Simulation summary

4H-PbI₂ by r2SCAN+rVV10 => average vibrational frequency of the lead atoms 58 1/cm, average vibrational frequency of the iodine atoms 69 1/cm
OsNa₃H₇ (space group P4₂/mnm) by r2SCAN meta-GGA => average vibrational frequency of the sodium atoms 155 1/cm, average vibrational frequency of the osmium atoms 120 1/cm, average vibrational frequency of the hydrogen atoms 1114 1/cm
scheelite-type ZnSrF₄ by r2SCAN meta-GGA => average vibrational frequency of the strontium atoms 150 1/cm, average vibrational frequency of the zinc atoms 184 1/cm, average vibrational frequency of the fluorine atoms 265 1/cm
eta2-AlCu by r2SCAN meta-GGA => average vibrational frequency of the copper atoms 168 1/cm, average vibrational frequency of the aluminum atoms 258 1/cm
CrMgAgF₆ (space group P3̄1c) by r2SCAN+U => average vibrational frequency of the silver atoms 83 1/cm, average vibrational frequency of the magnesium atoms 341 1/cm, average vibrational frequency of the chromium atoms 338 1/cm, average vibrational frequency of the fluorine atoms 309 1/cm
CaBa₂O₃ (space group P3̄m1) by r2SCAN meta-GGA => average vibrational frequency of the barium atoms 100 1/cm, average vibrational frequency of the calcium atoms 181 1/cm, average vibrational frequency of the oxygen atoms 256 1/cm
SrP₃ (space group C2/m) by r2SCAN meta-GGA => DOS-weighted average phonon frequency ωav 234 1/cm, Debye temperature ΘD based on the mean phonon frequency ⟨ω⟩ 449 K, widest phononic band gap 42 1/cm, zero-point energy (ZPE) 43.5 meV/atom, constant-volume specific heat capacity at 298 K 0.486 J/g·K
VCrF₆ (space group R3̄) by r2SCAN+U => average vibrational frequency of the chromium atoms 339 1/cm, average vibrational frequency of the vanadium atoms 324 1/cm, average vibrational frequency of the fluorine atoms 320 1/cm
YTeO₆N (space group Cmce) by r2SCAN+rVV10 => average vibrational frequency of the yttrium atoms 185 1/cm, average vibrational frequency of the nitrogen atoms 930 1/cm, average vibrational frequency of the tellurium atoms 199 1/cm, average vibrational frequency of the oxygen atoms 454 1/cm
ordered Ga₀.₅Al₀.₅N (space group Pmc2₁) by r2SCAN meta-GGA => average vibrational frequency of the gallium atoms 243 1/cm, average vibrational frequency of the aluminum atoms 436 1/cm, average vibrational frequency of the nitrogen atoms 612 1/cm
TaLi₂O₃ (space group Immm) by r2SCAN meta-GGA => average vibrational frequency of the lithium atoms 381 1/cm, average vibrational frequency of the tantalum atoms 154 1/cm, average vibrational frequency of the oxygen atoms 434 1/cm
Cr₂Ba₃S₆ (space group R3̄c) by r2SCAN meta-GGA => average vibrational frequency of the barium atoms 88 1/cm, average vibrational frequency of the chromium atoms 207 1/cm, average vibrational frequency of the sulfur atoms 221 1/cm
Ba₅O₁₃P₃ (space group P6₃/m) by r2SCAN meta-GGA => average vibrational frequency of the barium atoms 101 1/cm, average vibrational frequency of the phosphorus atoms 628 1/cm, average vibrational frequency of the oxygen atoms 443 1/cm
V₂O₁₁Se₂ (space group C2/c) by r2SCAN meta-GGA => average vibrational frequency of the vanadium atoms 349 1/cm, average vibrational frequency of the selenium atoms 334 1/cm, average vibrational frequency of the oxygen atoms 457 1/cm
FeP2O7 (space group P21/m) by r2SCAN+U => DOS-weighted average phonon frequency ωav 468 1/cm, Debye temperature ΘD based on the mean phonon frequency ⟨ω⟩ 898 K, widest phononic band gap 199 1/cm, zero-point energy (ZPE) 87.0 meV/atom, constant-volume specific heat capacity at 298 K 0.731 J/g·K
C8H6O6Pb (space group P-1) by r2SCAN+rVV10 => average vibrational frequency of the lead atoms 73 1/cm, average vibrational frequency of the hydrogen atoms 1673 1/cm, average vibrational frequency of the carbon atoms 906 1/cm, average vibrational frequency of the oxygen atoms 472 1/cm
monazite-type BiPO4 (space group P21/c) by r2SCAN meta-GGA => average vibrational frequency of the bismuth atoms 90 1/cm, average vibrational frequency of the phosphorus atoms 627 1/cm, average vibrational frequency of the oxygen atoms 484 1/cm
AgCd2AlSe4 (space group I-42m) by r2SCAN+rVV10 => average vibrational frequency of the silver atoms 72 1/cm, average vibrational frequency of the cadmium atoms 99 1/cm, average vibrational frequency of the aluminum atoms 312 1/cm, average vibrational frequency of the selenium atoms 151 1/cm
Al₁₆Rh₇Sc₆ (space group Fm3̄m) by r2SCAN meta-GGA => average vibrational frequency of the scandium atoms 180 1/cm, average vibrational frequency of the rhodium atoms 144 1/cm, average vibrational frequency of the aluminum atoms 286 1/cm
SiO₂ (space group C222) by r2SCAN meta-GGA => average vibrational frequency of the silicon atoms 614 1/cm, average vibrational frequency of the oxygen atoms 540 1/cm
Co₂YGe₂ (space group I4/mmm) by r2SCAN meta-GGA => average vibrational frequency of the yttrium atoms 132 1/cm, average vibrational frequency of the cobalt atoms 209 1/cm, average vibrational frequency of the germanium atoms 197 1/cm
TiNa₂F₆ (space group P321) by r2SCAN meta-GGA => average vibrational frequency of the sodium atoms 193 1/cm, average vibrational frequency of the titanium atoms 363 1/cm, average vibrational frequency of the fluorine atoms 289 1/cm
InCrBF₆ (space group P1) by r2SCAN+U => average vibrational frequency of the indium atoms 82 1/cm, average vibrational frequency of the chromium atoms 220 1/cm, average vibrational frequency of the boron atoms 889 1/cm, average vibrational frequency of the fluorine atoms 311 1/cm
Zn₇Ba₂F₁₈ (space group P1̄) by r2SCAN meta-GGA => average vibrational frequency of the barium atoms 89 1/cm, average vibrational frequency of the zinc atoms 193 1/cm, average vibrational frequency of the fluorine atoms 278 1/cm